Computed values

We ran r2SCAN meta-GGA on H_i defect in amorphous In-Ga oxide, cation ratio In:Ga = 2:1 (remark: a learned potential made the glass; the activation energy is too high, to judge by measurements) and found that its standard deviation over samples of the barrier to long-range migration out of the deepest site, charge state +1 is 0.08 eV.

We ran r²SCAN + Landauer transport on the asymmetric 27.8° grain boundary (2 -8 7)/(-10 4 1) (Σ13) in CsCl-type IrAl (remark: this method missed its lab check on pure metals' clean boundaries; a form of nearly equal energy has another resistance; may not be converged) and found that its specific resistance is 7.40 fΩ m², its mean electron reflection probability for incidence from the (2 $\bar{8}$ 7) grain is 69.6 %, its mean electron reflection probability for incidence from the ($\bar{1}$0 4 1) grain is 70.2 % and its area-normalized Landauer conductance is 0.09454 ×10¹⁵ S/m².